DFT results

[r²SCAN] Si [Fd-3m], Pd on an interstitial site at the Shockley partial with a 90° angle between Burgers vector and dislocation line, Burgers vector 1/6⟨112⟩, line along ⟨110⟩, glide plane (111), core structure: glide set, with the double-period reconstruction, one defect per 15.4 Å of line: shortest bond length of Pd at the dislocation core in the 0 charge state = 2.40 Å, q_Löwdin(Pd) at the dislocation core, defect charge q = 0 = 0.35 e, distance of the lowest-energy site from the dislocation core centre, charge state 0 = 1.5 Å, excess Voronoi volume of its most stable site in the clean dislocation core, for charge state 0 = 1.7 %